Computed values

| Crystal | Space group | System | Method | Calculated energy gap [eV] | expt. |
|---|---|---|---|---|---|
| zinc blende CdS | F-43m | ε_biax = -2.4% in the (001) plane | GGA-PBEsol | 0.93 | unstrained CdS (sphalerite, F-43m): band gap = 2.42 eV (298 K) |